[HSE06] In2Te (space group Cmcm), +1% biaxial strain in the (100) plane: cell volume per atom = 32 A^3/atom
[PBEsol] Cu3Co (space group Pmmm): cell volume per atom = 11 A^3/atom
[r2SCAN] SrBi2S6 (space group P-31m): cell volume per atom = 28 A^3/atom
[SG4] Sn6STe5 (space group P-3m1): cell volume per atom = 29 A^3/atom
[LDA] RbCoSe2 (space group I-4m2): cell volume per atom = 24 A^3/atom
[PET-OMat-S (machine-learned potential)] Ca2SnTe3 (space group P-3m1): cell volume per atom = 33 A^3/atom
[PBEsol+D3(BJ)] SrAl2S2Se2 (space group Cccm): cell volume per atom = 24 A^3/atom
[PET-OMat-S (machine-learned potential)] Y2C3N6 (space group C2/m), +2.4% biaxial strain in the (001) plane: cell volume per atom = 14 A^3/atom
[PET-MAD-S 1.6 (machine-learned potential)] Ga4PBiSb2 (space group R3m): cell volume per atom = 27 A^3/atom
[PET-OMat-S (machine-learned potential)] CuPt-type InAlP2: cell volume per atom = 24 A^3/atom
[PBEsol] Sr4ZnIn (space group P4/mmm), -2.4% uniaxial strain along [001]: cell volume per atom = 37 A^3/atom
[SevenNet-l3i5 (machine-learned potential)] KTaF6 (space group Fm-3m): cell volume per atom = 24 A^3/atom